First-principles data

r2SCAN+D3(BJ) predicts that HfNbSe4 in P2/m, no. 10 has a DOS near E_F (about ±0.2 eV) of 0.421 states/eV per atom.
DFT-LDA predicts that CaCo2SiSb in I4mm, no. 107 has a DOS near E_F (about ±0.2 eV) of 0.650 states/eV per atom.
r2SCAN meta-GGA gives In3Ga in Pm-3m (on the lattice of Mg3Ga) a DOS near E_F (about ±0.2 eV) of 0.430 states/eV per atom and an average band velocity magnitude at E_F of 12.02 10⁵ m/s.
AM05 gives SrCuIn in C2/m, no. 12 (on the lattice of SrAgIn) a DOS near E_F (about ±0.2 eV) of 0.571 states/eV per atom.
r2SCAN+SOC predicts that Ti5VNiPd in Pmm2, no. 25 has a DOS near E_F (about ±0.2 eV) of 1.034 states/eV per atom.
HSE06 hybrid DFT gives NbZr3N4 in Pmmm, no. 47 (on the lattice of HfZr3N4) a DOS near E_F (about ±0.2 eV) of 0.322 states/eV per atom.
r2SCAN meta-GGA gives V3W5 in Im-3m (on the lattice of Ta3W5) a DOS near E_F (about ±0.2 eV) of 0.718 states/eV per atom.
r2SCAN+SOC predicts that Ti4RhPd in P4/mmm, no. 123 has a DOS near E_F (about ±0.2 eV) of 0.619 states/eV per atom.
HSE06 hybrid DFT gives Ag2Pt5Cu in I4/mmm (remark: doubtful: the k-mesh, or the interpolation on it, may be too coarse) a DOS near E_F (about ±0.2 eV) of 0.384 states/eV per atom.
MS-B86bl predicts that CoAlSi in P21/m, no. 11 (at 9 GPa) has a DOS near E_F (about ±0.2 eV) of 0.455 states/eV per atom.
DFT (PBEsol) gives BaRuAs2 in R-3m a DOS near E_F (about ±0.2 eV) of 0.526 states/eV per atom, a polycrystalline shear modulus in the Voigt-Reuss-Hill approximation of 36.22 GPa, a modulus of elasticity (Hill average) of 94.98 GPa, an elastic stiffness c11 of 161.1 GPa, an elastic stiffness c12 of 78.23 GPa and an elastic stiffness c13 of 49.67 GPa.
DFT (PBEsol) predicts that TiV2C2 in R-3m, no. 166 has a DOS near E_F (about ±0.2 eV) of 0.352 states/eV per atom, a polycrystalline shear modulus in the Voigt-Reuss-Hill approximation of 140.5 GPa, a modulus of elasticity (Hill average) of 352.3 GPa, an elastic stiffness c11 of 459.5 GPa, an elastic stiffness c12 of 118.8 GPa and an elastic stiffness c13 of 131.0 GPa.